Simulation summary

| compound | space group | system | theory | remark | result |
|---|---|---|---|---|---|
| wurtzite gallium mononitride | P6₃mc | substitutional aluminum impurity at the gallium site adjacent to a substitutional manganese impurity at the gallium site (AlGa–MnGa), charge +1, spin 3/2, about C1 symmetry, nucleus: Ga with 4 N at 1.93 to 2.00 Å, 3.19 Å from the atom with the most spin | hybrid DFT (HSE06) | the isotropic part lacks core polarization | principal ⁶⁹Ga hyperfine value (smallest in size) 21.7 MHz; principal ⁶⁹Ga hyperfine value (middle in size) 22.0 MHz; principal ⁶⁹Ga hyperfine value (largest in size) 26.2 MHz |
| N2O adsorbed on Ru(0001) precovered with 9.8 CO per nm² | - | 1.02 nm² cell | rev-vdW-DF2 | this method missed its lab check on clean surfaces | adsorption energy (negative if bound) -0.82 eV |
| gas-phase dissociation MgCp(NHtBu) → Mg(NHtBu) + Cp | - | - | B2GP-PLYP-D3(BJ)//ωB97X-D3(BJ) | not checked against measurements | bond dissociation energy at 0 K 3.60 eV |
| β-gallia | - | substitutional beryllium impurity at the gallium site adjacent to a substitutional silicon impurity at the gallium site (BeGa–SiGa), charge +1, spin 1/2, on the Ga site with 4 O at a mean 1.84 Å and the Ga site with 4 O at a mean 1.84 Å, about Cs symmetry, nucleus: Si with 4 O at 1.64 to 1.65 Å, part of the defect, 3.22 Å from the atom with the most spin | r2SCAN on HSE06 geometries | - | net spin on the atom (in its Voronoi cell) -0.001 electrons |
| H-passivated InN(0001̄) | - | reaction AlCH3(g) + H* → AlH(CH3)* (insertion in a surface bond) at a surface N atom, 75% H coverage of the top-layer atoms, lateral cell area 1.30 nm² | r2SCAN+rVV10 | not checked against measurements | activation barrier (from the adsorbed state) 1.84 eV; transition-state energy (relative to the separated reactants) -0.97 eV; reverse barrier 1.98 eV |
| nitrogen-on-oxygen substitutional defect in amorphous indium-gallium-zinc oxide (In:Ga:Zn molar ratio of 2:2:1) | - | on a host O site, original nearest neighbours Ga (1.86 Å), Ga (1.92 Å) and In (2.17 Å) | DD-PBE0 | a learned potential made the glass; not checked against measurements, and a related check on crystals missed; one site in one model | transition level below conduction band (+1/-1) 1.36 eV |
| a-In–Ga–Zn–O with cation ratio In:Ga:Zn = 2:1:3 | - | Zn atom (neighbours O at 1.92, 1.98 and 2.01 Å; H at 1.75 Å; nearest metal Zn at 2.68 Å; 1.75 Å from the defect) at an O vacancy holding one H (charge -1; as H on metal; the missing O was bonded to 1 In and 3 Zn; nearest metals Zn at 2.0 Å, Zn at 2.2 Å, In at 2.2 Å, Zn at 2.4 Å and Zn at 3.2 Å) | DFT (r2SCAN) | not checked against measurements; a learned potential made the glass; it may ionize in a larger cell; metals trap two of the electrons, and in HSE06 such forms are almost never as stable as charge +1; without the cell's charged background, about 0.2 eV higher per unit of positive charge; with the core hole its sign may differ | initial-state Zn 1s binding-energy shift (relative to its element's mean in the defect-free film) 0.39 eV; initial-state Zn 1s binding-energy shift (relative to the same atom without the defect) 0.81 eV |
| Si–Ge bond-breaking reaction in the etching of SiGe by aqueous OH⁻ with N(CH₃)₄⁺, modeled by the Si(GeH₃)₃-GeH₃ cluster | - | associative route in 1 M pre-associated etchant with 3 extra explicit solvent waters | ωB97M-V/C-PCM//B3LYP-D4 | this method missed its lab check; no saddle was found, so a constrained structure stands in for it | Gibbs energy of the second transition state relative to the separated reactants (Si-Ge breaks, 25 °C) 42.1 kJ/mol |
| a-In–Ga–Zn–O with cation ratio In:Ga:Zn = 1:3:6 | - | O atom (bonded to 2 In and 2 Zn; 2.72 Å from the defect) (the higher in coupling of 2 such) at an O vacancy holding two H (charge 0; as two H on metals; the missing O was bonded to 3 In and 1 Zn; nearest metals Zn at 2.3 Å, In at 2.3 Å, In at 2.4 Å, In at 2.5 Å and In at 3.0 Å) | LAK on r2SCAN geometries | such values missed their lab check; a learned potential made the glass | quadrupole coupling C_Q of ¹⁷O 3.02 MHz |
| amorphous In-Ga-O with In:Ga = 3:1 | - | O atom (neighbours Ga at 1.98 Å (which has 4 O), Ga at 2.08 Å (5 O), In at 2.24 Å (5 O), In at 2.29 Å (5 O); 2.19 Å from the defect) at an O vacancy (charge +2; the missing O was bonded to 2 In and 1 Ga; nearest metals In at 2.3 Å, Ga at 2.3 Å, In at 2.4 Å, Ga at 3.2 Å and In at 3.4 Å) | LAK with a full core hole on r2SCAN geometries | such values missed their lab check; a learned potential made the glass; includes a lasting rearrangement of the glass | shift of the onset of the O K-edge absorption (relative to the same atom without the defect) -0.28 eV; shift of the centroid of the O K-edge absorption (relative to the same atom without the defect) -0.39 eV |
| 3C-carborundum | F4̄3m | silicon on the carbon site (SiC), 3C polytype, charge +1, spin 1/2, about Cs symmetry, nucleus: C with 4 Si at 1.88 to 1.90 Å, 3.1 Å from the atom with the most spin, mean of 2 alike | r2SCAN on HSE06 geometries | in a test radical the isotropic part was over 25% off the all-electron value | isotropic ¹³C hyperfine coupling a 10.3 MHz; axial ¹³C hyperfine coupling b (A∥ = a + 2b) 5.43 MHz |
| diamond cubic Si | Fd-3m | Au on Si's site next to Bi on Si's site, net spin 0 μB at charge 0 and 1 μB at charge -1 | hybrid DFT (HSE06) | the spin is unsure; such barriers missed their lab check, and real ones can be far lower | classical capture barrier from the configuration-coordinate curves (electron capture at charge 0) 0.27 eV; Marcus capture barrier (electron capture at charge 0) 0.21 eV; Marcus capture barrier (hole capture at charge -1) 0.85 eV |
| Mo₅Si₃ (pentamolybdenum trisilicide) | I4/mcm | W₅Si₃-type, (110)[11̄1] shear, other stress components relaxed | DFT (r2SCAN) | - | strain normal to the plane (at 21% shear strain) 3.1 %; strain normal to the plane (at 24.5% shear strain) 4.3 %; strain normal to the plane (at 26.2% shear strain) 5.0 % |
| polar o-HfO₂ co-doped on the cation sublattice with Y (6.25%) and Nb (6.25%) | - | film orientation (001), biaxial strain +2%, one Hf₂₈Y₂Nb₂O₆₄ SQS, switching path: uniform, via tetragonal | r2SCAN+rVV10 | not checked against measurements; the tetragonal structure is no minimum here, so the path may pass by others | energy of the reversed state relative to the start, with the dopants left in place -2.9 meV per formula unit; spontaneous polarization (half the charge switched along c) 45.6 μC/cm² |
| hydroxylated (0001) surface of hexagonal La₂O₃ with 10.0 OH groups per nm² | - | surface O atom (bonded to H and 3 La; donating an H bond to S; 0.7 Å below the adsorbate-free surface's top heavy atom) beside reacted H2S (split into SH (on La) and H (on O)), adsorbed at an areal density of 0.83/nm² | r2SCAN ΔSCF on r2SCAN+rVV10 geometries | its lab check passed, but had no case like this; one of several forms of this termination; the surface is metastable, as it has a lower form; the substrate's O line converged slowly; other products may be lower; a little less sure, as it converged slowly | core-level O 1s binding-energy shift (relative to the substrate's own line) 2.03 eV; final-state (screening) part of the O 1s shift (relative to the substrate's own line) 1.13 eV |
| nitrided SiO₂/4H-SiC (polar faces) | - | Si atom (bonded to 3 O at 1.65 to 1.66 Å and 1 Si at 2.58 Å; 1.6 Å from the defect's centre; 5.2 Å into the amorphous SiO2 from the interface at the Si face (0001) of 4H-SiC) at an O vacancy (charge 0; 3.9 Å into the amorphous SiO2 from the interface at the Si face (0001) of 4H-SiC) in a stack | PBEsol ΔSCF on HSE06 geometries | atoms' shifts narrowly missed their lab check; one small model of the interface; the frozen core made Si's shifts 12% too large in test molecules | core-level Si 2p binding-energy shift (relative to the same atom without the defect) -0.86 eV; initial-state part of the Si 2p shift (relative to the same atom without the defect) 0.00 eV; final-state (screening) part of the Si 2p shift (relative to the same atom without the defect) -0.86 eV |